We ran DFT (r2SCAN) on V3Co20B6 (Fm-3m) and found that its shear modulus G is 116 GPa, its Young's modulus of elasticity is 301 GPa, its lateral contraction ratio ν is 0.29, its ρ_calc is 8.30 g cm⁻³, its bulk modulus of elasticity is 240 GPa and its universal anisotropic index is 0.04.

We ran DFT (r2SCAN) on Mg2Ni3Ge (R-3m) and found that its shear modulus G is 74.1 GPa, its Young's modulus of elasticity is 187 GPa, its lateral contraction ratio ν is 0.26, its ρ_calc is 6.12 g cm⁻³, its bulk modulus of elasticity is 131 GPa and its universal anisotropic index is 0.24.

We ran r2SCAN+rVV10 on C20H22F4O6S2 (C2) and found that its shear modulus G is 4.8 GPa, its Young's modulus of elasticity is 12.9 GPa, its lateral contraction ratio ν is 0.35, its ρ_calc is 1.60 g cm⁻³, its bulk modulus of elasticity is 13.3 GPa and its universal anisotropic index is 1.1.

We ran DFT (r2SCAN) on Ta2Ni7 (C2/m) and found that its shear modulus G is 96.8 GPa, its Young's modulus of elasticity is 257 GPa, its lateral contraction ratio ν is 0.33, its ρ_calc is 12.1 g cm⁻³, its bulk modulus of elasticity is 250 GPa and its universal anisotropic index is 1.9.

We ran DFT (r2SCAN) on YP5O14 (C2/c) and found that its shear modulus G is 37.5 GPa, its Young's modulus of elasticity is 93.5 GPa, its lateral contraction ratio ν is 0.25, its ρ_calc is 3.02 g cm⁻³, its bulk modulus of elasticity is 60.5 GPa and its universal anisotropic index is 0.43.

We ran DFT (r2SCAN) on BaScSn (P4/nmm) and found that its shear modulus G is 20.2 GPa, its Young's modulus of elasticity is 50.1 GPa, its lateral contraction ratio ν is 0.24, its ρ_calc is 4.83 g cm⁻³, its bulk modulus of elasticity is 31.9 GPa and its universal anisotropic index is 0.64.

When Ta2NiP (P21/m) is calculated with DFT (r2SCAN), the shear modulus G is 130 GPa, the Young's modulus of elasticity is 333 GPa, the lateral contraction ratio ν is 0.28, the ρ_calc is 13.2 g cm⁻³, the bulk modulus of elasticity is 248 GPa and the universal anisotropic index is 0.27.

When Ni4AgAl5 (P4/mmm) is calculated with DFT (r2SCAN), the shear modulus G is 71.5 GPa, the Young's modulus of elasticity is 186 GPa, the lateral contraction ratio ν is 0.30, the ρ_calc is 6.29 g cm⁻³, the bulk modulus of elasticity is 154 GPa and the universal anisotropic index is 1.3.

When LaNi2Cu (R-3m) is calculated with DFT (r2SCAN), the shear modulus G is 32.5 GPa, the Young's modulus of elasticity is 89.1 GPa, the lateral contraction ratio ν is 0.37, the ρ_calc is 8.55 g cm⁻³, the bulk modulus of elasticity is 114 GPa and the universal anisotropic index is 0.47.

When Ti5O8 (P1) is calculated with r2SCAN+U, the shear modulus G is 74.2 GPa, the Young's modulus of elasticity is 196 GPa, the lateral contraction ratio ν is 0.32, the ρ_calc is 4.30 g cm⁻³, the bulk modulus of elasticity is 182 GPa and the universal anisotropic index is 0.15.

We ran r2SCAN+rVV10 on CsRbS (P4/nmm) and found that its shear modulus G is 7.0 GPa, its Young's modulus of elasticity is 18.5 GPa, its lateral contraction ratio ν is 0.33, its ρ_calc is 3.39 g cm⁻³, its bulk modulus of elasticity is 17.6 GPa and its universal anisotropic index is 0.18.

We ran DFT (r2SCAN) on Hf2Co (Fd-3m) and found that its shear modulus G is 55.7 GPa, its Young's modulus of elasticity is 148 GPa, its lateral contraction ratio ν is 0.33, its ρ_calc is 12.9 g cm⁻³, its bulk modulus of elasticity is 142 GPa and its universal anisotropic index is 0.00.